Task: estimate the DFT-r2SCAN result for an O atom (of a hydroxyl; neighbours Zn at 1.98 Å (which has 4 O), In at 2.27 Å (5 O), In at 2.31 Å (5 O); H at 0.988 Å; 0.99 Å from the defect) at two interstitial H from a split H2 (charge 0; as one H on metal and a hydroxyl; the metals nearest to either H are Zn at 1.6 Å, Zn at 2.5 Å, In at 2.6 Å, In at 2.6 Å and In at 2.8 Å) in a-InGaZnO (In:Ga:Zn = 1:1:2) (remark: such values missed their lab check; a learned potential made the glass).
Answer: ¹⁷O quadrupole coupling C_Q (eQV_zz/h) -4.71 MHz and quadrupolar asymmetry 0.27